HSE06 with spin–orbit coupling predicts that the AlPSb (Sb fraction 0.25)/InGaP (In fraction 0.3125) heterojunction on In0.3125Ga0.6875P(001) has a ΔEc (In0.3125Ga0.6875P relative to AlP0.75Sb0.25) of 0.474 eV, a ΔEv (AlP0.75Sb0.25 relative to In0.3125Ga0.6875P) of 0.223 eV, a theoretical energy gap of AlP0.75Sb0.25 of 1.44 eV and a theoretical energy gap of In0.3125Ga0.6875P of 2.14 eV. a dielectric-dependent hybrid with spin–orbit coupling gives the BaTiO3/LaScO3 heterojunction on LaScO3(001) (remark: this method failed a lab check: barrier for electrons) a ΔEc (LaScO3 relative to BaTiO3) of 2.72 eV. HSE06 with spin–orbit coupling gives the ZnMgS (Zn fraction 0.25)/ZnSSe (Se fraction 0.5625) heterojunction on Zn0.6875Cd0.3125S(001) a ΔEc (ZnS0.4375Se0.5625 relative to Zn0.25Mg0.75S) of -0.265 eV, a ΔEv (Zn0.25Mg0.75S relative to ZnS0.4375Se0.5625) of -1.18 eV, a theoretical energy gap of Zn0.25Mg0.75S of 4.14 eV and a theoretical energy gap of ZnS0.4375Se0.5625 of 2.69 eV. HSE06 with spin–orbit coupling gives Al0.3125Ga0.6875Sb/In0.125Ga0.875Sb on InAs(001) a ΔEc (In0.125Ga0.875Sb relative to Al0.3125Ga0.6875Sb) of -0.345 eV, a ΔEv (Al0.3125Ga0.6875Sb relative to In0.125Ga0.875Sb) of -0.183 eV, a theoretical energy gap of Al0.3125Ga0.6875Sb of 0.996 eV and a theoretical energy gap of In0.125Ga0.875Sb of 0.468 eV. HSE06 with spin–orbit coupling predicts that the GaAsSb (Sb fraction 0.5625)/AlAsSb (Sb fraction 0.25) heterojunction on InP(001) has a ΔEc (AlAs0.75Sb0.25 relative to GaAs0.4375Sb0.5625) of 0.142 eV, a ΔEv (GaAs0.4375Sb0.5625 relative to AlAs0.75Sb0.25) of 0.665 eV, a theoretical energy gap of GaAs0.4375Sb0.5625 of 0.693 eV and a theoretical energy gap of AlAs0.75Sb0.25 of 1.50 eV. HSE06 with spin–orbit coupling gives In0.625Ga0.375As/In0.375Al0.5Ga0.125As on InP(110) a ΔEc (In0.375Al0.5Ga0.125As relative to In0.625Ga0.375As) of 0.504 eV, a ΔEv (In0.625Ga0.375As relative to In0.375Al0.5Ga0.125As) of 0.273 eV, a theoretical energy gap of In0.625Ga0.375As of 0.553 eV and a theoretical energy gap of In0.375Al0.5Ga0.125As of 1.33 eV. HSE06 with spin–orbit coupling predicts that the GeSn (Sn fraction 0.03125)/GaAs heterojunction on GaAs(110) (remark: this method failed a lab check: barrier for electrons) has a ΔEc (GaAs relative to Ge0.96875Sn0.03125) of 0.0735 eV. HSE06 with spin–orbit coupling gives Ge/Si0.71875Ge0.28125 on Si0.90625Sn0.09375(001) a ΔEc (Si0.71875Ge0.28125 relative to Ge) of -0.443 eV, a ΔEv (Ge relative to Si0.71875Ge0.28125) of 0.666 eV, a theoretical energy gap of Ge of 0.677 eV and a theoretical energy gap of Si0.71875Ge0.28125 of 0.900 eV.